DFT results

## Mo3SnS6Se2 in P3m1, N substituting for S (site 2 of 6), 1 in 18
PET-OMAD-S (machine-learned potential) results
remark: doubtful: it includes the strain energy of another functional's geometry
substitution energy E_sub: 1.93 eV

## hexagonal MgYRh in P-62m
r2SCAN results
enthalpy of formation: -0.67 eV per atom

## trigonal Ta2Nb in P-3m1
HSE06 results
remark: doubtful: it includes the strain energy of another functional's geometry
enthalpy of formation: -0.01 eV per atom

## monoclinic PtPdS4 in C2/m
r2SCAN+D3(BJ) results
average volume per atom: 18.1 Å3/atom

## (110)-oriented orthorhombic BaAg2SiSe2Te2 surface in Fmm2, 10.9 Å film
PBEsol+SOC results
calculated lowest direct bandgap: 1.212 eV

## Hf2ZrNbN3 in R3m, (11-20) surface, 4.8 Å film
PBEsol results
N(E) within ~0.2 eV of EF: 0.691 states/eV per atom

## monoclinic MnIr5 in P2/m
PBEsol results
average distance from Ir to its 12 nearest neighbors: 2.686 Å

## La6As2SbBi3 in C2/m
r2SCAN results
cell length a: 20.00 Å
b: 4.577 Å
unit-cell parameter c: 9.195 Å
density: 7.028 g cm⁻³
mean distance to the closest neighbouring atom: 3.181 Å
cell angle beta (conventional cell): 103.5 °

## B2 ScIr in Pm-3m, (110) surface, 9.0 Å film
LDA results
remark: doubtful
work function Φ: 4.13 eV

## hexagonal Y2FeCo3 in P63/mmc
PBEsol results
B0: 119 GPa

## rock-salt MgSe, Te incorporated on the Mg sublattice (Te_Mg), 1 in 27
r2SCAN+rVV10 results
substitution energy E_sub: 5.28 eV

## tetragonal Sr2Au3Al4Sb in P-4m2, In incorporated on the Au sublattice (In_Au) (4-fold site), 1 in 12
PBEsol results
N(E) within ~0.4 eV of EF: 0.402 states/eV per atom

## tetragonal Sc5RhGa4 in P4/mmm
HSE06 results
calculated E_gap: 0.00 eV

## Ti2W7 in P-3m1
LDA results
N(E) within ~0.4 eV of EF: 0.708 states/eV per atom

## (100)-oriented tetragonal CoNiCu surface in P4/nmm, 4.9 Å film
rev-vdW-DF2 results
magnetic moment: 0.75 μB per atom

## tetragonal Mg5GaSn in P4/mmm
r2SCAN+SOC results
remark: doubtful
N(E) within ~0.4 eV of EF: 0.245 states/eV per atom

## monoclinic ScHf2Zn9 in C2/m
SevenNet-0 (machine-learned potential) results
Hill shear modulus: 23.92 GPa
aggregate Young's modulus Y (VRH): 66.26 GPa
Poisson's ratio (Voigt–Reuss–Hill average): 0.385
polycrystalline P-wave velocity: 3.924 km/s
aggregate shear-wave velocity VS: 1.696 km/s
Debye temperature from elastic constants: 224.1 K

## orthorhombic LaInAl in Pnma, neutral vacant In site (Va_In), 24-atom cell
HSEsol results
N(E) within ~0.4 eV of EF: 0.562 states/eV per atom

## trigonal In2Al4P5As in P3m1
PBEsol results
enthalpy of formation: -0.41 eV per atom

## wolframite-type FeVO4, neutral O interstitial (O_i), 24-atom cell, from the pure elements
HSE06 results
remark: not the ground state; doubtful: the cell isn't fully relaxed
E_f: 2.75 eV

## (001)-oriented orthorhombic PtCu5Zn6 surface in Immm, 17.2 Å film
r2SCAN results
N(E) within ~0.2 eV of EF: 0.292 states/eV per atom

## orthorhombic TlAgAlF5 in Imm2
r2SCAN+rVV10 results
average volume per atom: 15.9 Å3/atom

## SbS2, two-dimensional crystal
r2SCAN results
CBM depth below vacuum: 3.31 eV

## tetragonal HfMoO4 in I41/amd
SOGGA results
calculated largest gap near EF: 0.744 eV
calculated energy gap between occupied and unoccupied states: 0.744 eV

## orthorhombic Ir4Co6NiPtAl4 in Fmmm
PBEsol results
Poisson's ratio (Voigt–Reuss–Hill average): 0.319
polycrystalline P-wave velocity: 5.245 km/s
aggregate shear-wave velocity VS: 2.704 km/s
Debye temperature from elastic constants: 389.7 K

## (110)-oriented tetragonal Sr3CaS4 surface in P4/mmm, 8.8 Å film
r2SCAN+D3(BJ)-ATM results
surface formation energy: 0.55 J/m²

## rhombohedral SrAu4CuGa2 in R-3m, Ag incorporated on the Cu sublattice (Ag_Cu), 1 in 4
PET-OMAD-S (machine-learned potential) results
substitution energy E_sub: 0.34 eV

## (100)-oriented tetragonal In4AlN5 surface in I-4m2, 6.9 Å film
PBEsol+D3(BJ) results
remark: doubtful: the cells may differ in a second way, such as a distortion that only some of them made, so their differences needn't come from the stated change
calculated E_gap: 0.60 eV

## (010)-oriented orthorhombic TcP3 surface in Pnma, 7.7 Å film
vdW-DF3-opt1 results
work function Φ: 4.86 eV

## triclinic RbCdBiBr5Cl in P1
r2SCAN results
average volume per atom: 37.7 Å3/atom

## antifluorite Mg2Ge, S incorporated on the Ge sublattice (S_Ge), 6.25% S
HSE06 results
calculated largest gap near EF: 0.337 eV
calculated energy gap between occupied and unoccupied states: 0.000 eV
expt.: undoped Mg2Ge (Fm-3m): band gap 0.55 eV (polycrystal, thermal gap, extrapolated to 0 K)

## (100)-oriented tetragonal BeAg2SnTe4 surface in I-42m, 15.1 Å film
r2SCAN results
ionization potential (IP): 4.98 eV